DFT results

- Ba$_2$SrMn$_2$O$_8$ [#166]: LDA maximum local spin moment 1.546 μ_B
- Co$_3$Nb$_2$O$_8$ [#2]: BEEF-vdW maximum local spin moment 2.574 μ_B
- CdI2-type VI2 [P-3m1]: DD-r²SCANH maximum local spin moment 2.834 μ_B
- Mo$_2$TiS$_3$Se$_3$ [#146], lattice fixed to that of Zr$_2$TiS$_3$Se$_3$: PBEsol+SOC maximum local spin moment 0.989 μ_B, maximum absolute m$_{orb}$ over all atomic sites 0.045 μ_B